DFT results

## KGaGeSeS3 (P1)
PET-OMAD-S+D3(BJ) (machine-learned potential) results
formation energy: -0.77 eV/atom

## TaNb5 (Cmmm)
MACE-MPA-0 (machine-learned potential) results
formation energy: 0.00 eV/atom

## CaZn3O4 (R-3m)
MACE-MPA-0+D3(BJ) (machine-learned potential) results
volume: 10.8 Å³/atom

## Mg2Mn2SeTe3 (P-4m2), on the lattice of Mg2Zn2SeTe3
DFT (r2SCAN) results
largest spin moment on one atom: 4.491 μB

## ordered In0.75Ga0.25 (Pm-3m)
r2SCAN+D3(BJ)-ATM results
volume: 23.7 Å³/atom

## ordered InTe0.5Se0.5 (Cm), +1% uniaxial strain along [010]
rVV10 results
remark: doubtful: it relaxed to a cell whose proportions differ from the given one's by over 8%
volume: 31.1 Å³/atom

## CuO (P42/mmc)
DFT (LDA) results
formation energy: -0.81 eV/atom
experiment: CuO (monoclinic, C2/c): formation enthalpy = -155.2 kJ/mol (298 K)

## CaLaCu (Cmcm)
vdW-DF-cx results
density of states within about 0.2 eV of the Fermi level: 1.090 states/eV per atom

## monoclinic nickel diphosphide, +1.5% biaxial strain in the (010) plane
hybrid DFT (HSE06) results
remark: doubtful: the k-points may have missed a band edge, or a crossing of bands
calculated smallest direct gap: 1.403 eV
experiment: unstrained NiP2 (C2/c): optical gap = 0.73 eV (300 K, direct)

## In3Al2P3As2 (Imm2), +1% biaxial strain in the (001) plane
hybrid DFT (HSE06) results
lattice constant a: 4.139 Å
lattice constant b: 4.149 Å
lattice constant c: 28.78 Å
density: 4.308 g/cm³
mean distance to the nearest neighbour: 2.499 Å
shortest distance from P to its first shell of neighbours: 2.418 Å

## BN (F-43m), +2.25% shear strain between [110] and [001]
DFT-PBEsol results
energy relative to the unstrained cell: 4.218 meV/atom
shear stress: 10.25 GPa

## Cd2SeS (P3m1)
HISS results
calculated band gap: 2.15 eV

## Mg4ZnO5 (Immm), at 2 GPa
B3LYP results
calculated band gap: 5.68 eV

## Eu2PdPtGe6 (Amm2)
DFT-PBEsol results
bulk modulus: 93 GPa

## LaCu2Si3 (P6/mmm)
hybrid DFT (HSE06) results
volume: 16.2 Å³/atom

## AlNiPt2 (P4/mmm)
HSEsol results
density of states within about 0.4 eV of the Fermi level: 0.270 states/eV per atom
spin polarisation near the Fermi level: -40.26 %
highest zone-centre vibration of the computed cell: 295.7 cm⁻¹
largest spin moment on one atom: 0.995 μB